Computed values

otherwise H-covered Si(001)-2×1, band of the twist of SiH2 bonded to Ge and Si (mixed with the rock of SiH3 bonded to Si; wag of SiH2 bonded to Ge and Si; one mode per cell) at the reacting site after the step Si2H6(g) → Si2H5* + H* (at the two atoms of one dimer (bare Si and bare Ge)), 2.4 nm² cell | PBEsol (remark: not checked against measurements; the product may have lower forms; rough, from few k-points) | in-plane IR intensity per cell (x + y): 83 km/mol
α-cristobalite SiO2(101) with 4.9 single silanols per nm², band of the rock of CH3 bonded to N (the 3rd highest in wavenumber of 3 such; 2 modes per cell) at the reacting site after the step O-H* + Mo(NtBu)2(NMe2)2 → O-Mo(NtBu)2(NMe2)* + HNMe2, 1.6 nm² cell | PBEsol (remark: not checked against measurements; the product may have lower forms; rough, from few k-points) | in-plane IR intensity per cell (x + y): 16 km/mol